Computed values

formula, symmetry, system, method, remark, result
hexagonal Ni2SbTe, #187, Sb-121 Mossbauer data, r2SCAN, -, Sb IS vs. InSb -0.51 mm/s; nuclear quadrupole coupling constant of antimony -4.61 mm/s; Vzz(Sb) 10.5 ×10²¹ V/m²; η of the EFG at Sb 0.00
tetragonal AlScZr2, #123, -, r2SCAN, -, CIELAB lightness L* 82; color coordinate a* 2; CIE b* 5; CIELAB chroma 5
Cu5Au, Amm2, -, r2SCAN, -, ρλ figure of merit along the worst transport axis 9.21 ×10⁻¹⁶ Ω m²
monoclinic LaMnO6RuSr, #7, Ru-99 Mossbauer data, r2SCAN, -, isomer shift (IS) at the Ru site relative to Ru metal -0.06 mm/s; nuclear quadrupole coupling constant of ruthenium 0.14 mm/s; Vzz(Ru) 1.78 ×10²¹ V/m²; η of the EFG at Ru 0.58
orthorhombic CuPu2RbS4, #63, -, r2SCAN, -, occupied Pu 5f band center relative to the valence band maximum -0.83 eV; occupation n_3p per S atom 4.7; occupied S 3p band center relative to the valence band maximum -3.33 eV
RbI2, I4/mmm, -, r2SCAN+rVV10, -, Vzz(Rb) 1.64 ×10²¹ V/m²; η of the EFG at Rb 0.00; Rb quadrupolar coupling constant CQ (absolute value) 5.29 MHz; highest ν_NQR(Rb) 2.65 MHz
tetragonal AsCaIr, #109, -, r2SCAN, -, hyperbolic window width 0.00 eV; avg. Im ε_inter for λ from 800 to 2500 nm 32
Ta2WB2, P4/mbm, -, r2SCAN, -, ε2 at 0.5 eV excluding the intraband (Drude) term 56; ε2 at 0.75 eV excluding the intraband (Drude) term 49; ε2 at 1 eV excluding the intraband (Drude) term 42; ε2 at 1.25 eV excluding the intraband (Drude) term 37; ε2 at 1.5 eV excluding the intraband (Drude) term 32; ε2 at 2 eV excluding the intraband (Drude) term 25
monoclinic InO6SbSr2, #12, -, r2SCAN, -, formation enthalpy -2.42 eV atom⁻¹
Hf2TiAuC, P4/mmm, -, r2SCAN, -, electronic density of states at the Fermi level N(EF) 0.36 per eV per atom
tetragonal FeGa2MnRh4, #123, -, r2SCAN, -, avg. Im ε_inter for λ from 800 to 2500 nm 22
rhombohedral Hf3Mo8Sc, #160, -, r2SCAN, -, Vzz(Sc) 0.05 ×10²¹ V/m²; η of the EFG at Sc 0.00; Sc quadrupolar coupling constant CQ (absolute value) 0.241 MHz; highest ν_NQR(Sc) 0.052 MHz
tetragonal In3La4Mg, #139, -, r2SCAN, -, ε2 at 3 eV excluding the intraband (Drude) term 11; ε2 at 5 eV excluding the intraband (Drude) term 5.3
monoclinic C4F9O3RbS, #14, -, r2SCAN + SOC, -, VB spin splitting 0.00 meV; valence-band spin-splitting coefficient α 0.00 eV Å; conduction-band spin splitting 0.00 meV; spin-splitting strength α in the conduction band 0.00 eV Å
RbGa7, R-3m, -, r2SCAN, -, ε2 at 3 eV excluding the intraband (Drude) term 23; ε2 at 5 eV excluding the intraband (Drude) term 4.6
Y5RuAg4, P4/mmm, -, r2SCAN, "metallic, and in good metals electrons carry most of the heat", "B/G 2.51; longitudinal sound velocity vL 4.13 km/s; speed of sound (transverse waves) 2.11 km/s; average acoustic velocity 2.36 km/s; TD 247 K; κL,min 0.58 W/(m·K)"
orthorhombic NiRh14Zn, #38, -, r2SCAN, -, maximum spin moment within an atomic sphere 0.86 μ_B
tetragonal Mn3Pd12Sb, #123, -, r2SCAN, -, theoretical energy gap 0.00 eV
rhombohedral La3Rb3Se8U, #166, -, r2SCAN+rVV10 shifted to the HSE06 gap, -, refractive index at 589 nm (E ⊥ c) 2.22; RI at 589 nm (along c) 2.05
LiV2O4, R-3m, -, r2SCAN+U, -, ε2 at 0.5 eV excluding the intraband (Drude) term 20; ε2 at 0.75 eV excluding the intraband (Drude) term 7.9; ε2 at 1 eV excluding the intraband (Drude) term 5.5; ε2 at 1.25 eV excluding the intraband (Drude) term 5.3; ε2 at 1.5 eV excluding the intraband (Drude) term 3.6; ε2 at 2 eV excluding the intraband (Drude) term 0.66
monoclinic Ca3IrLa, #12, -, r2SCAN, -, C46 -1.1 GPa
rhombohedral Cl3FrTl, #148, -, r2SCAN+rVV10, -, "hole eff. mass (ab plane) 0.63 m0; m*h,∥c 0.66 m0"
telluropalladinite (Pd9Te4), -, -, r2SCAN, -, average Bader volume of Pd 16.9 Å³; average Bader volume of Te 21.3 Å³
monoclinic Br2La4PSi, #10, -, r2SCAN+rVV10, -, ε2 at 0.5 eV excluding the intraband (Drude) term 20; ε2 at 0.75 eV excluding the intraband (Drude) term 9.0; ε2 at 1 eV excluding the intraband (Drude) term 15; ε2 at 1.25 eV excluding the intraband (Drude) term 7.4; ε2 at 1.5 eV excluding the intraband (Drude) term 4.6; ε2 at 2 eV excluding the intraband (Drude) term 4.3